First-principles data

## Sn at the Σ17 (530)[001] symmetric tilt grain boundary in bcc Mo, 1.15 solute atoms per nm²
RPBE results
remark: the same calculation in r2SCAN missed its lab check
segregation energy from its most stable site in bulk Mo (negative if bound) (most stable site): -0.78 eV

## Ti diffusion along the coincidence interface of Mo(110) with Si-terminated 3C-SiC(111), 6:5 heterointerface supercell, azimuthal angle 19.5°, misfit strain of 2.3% and 0.2% accommodated in SiC
RPBE results
remark: the same calculation in r2SCAN missed its lab check; an idealized interface
segregation energy from its most stable site in bulk Mo (negative if bound): -0.15 eV

## interfacial diffusion of N at the Mo(110)/Ru(0001) coincidence interface, 15:16 lattice match, 24.7° rotation, strains of 3% and 0.9% in Ru
RPBE results
remark: the same calculation in r2SCAN missed its lab check; an idealized interface
segregation energy from its most stable site in bulk Mo (negative if bound): -0.77 eV

## N diffusion along the coincidence interface of Mo(110) with N-terminated TiN(111), 14:13 heterointerface supercell, azimuthal angle 0.8°, misfit strain of 0.2% and -2.7% accommodated in TiN
RPBE results
remark: the same calculation in r2SCAN missed its lab check; an idealized interface
segregation energy from its most stable site in bulk Mo (negative if bound): -1.60 eV